First-principles data

Formula	Space group	Case	Functional	Result
monoclinic Ca2AgGaN (010)	P21/m, No. 11	slab thickness = 7.2 Å	r²SCAN	density of states within about 0.2 eV of the Fermi level 0.330 states/eV per atom
Ba2CuPd5O8	P-4m2	-	r²SCAN	density 7.848 g/cm³; mean distance to the nearest neighbour 2.158 Å; lattice constant a 5.961 Å; lattice constant c 5.944 Å; mean distance from Cu to its 4 nearest neighbours 2.092 Å; mean distance from Pd to its 4 nearest neighbours 2.108 Å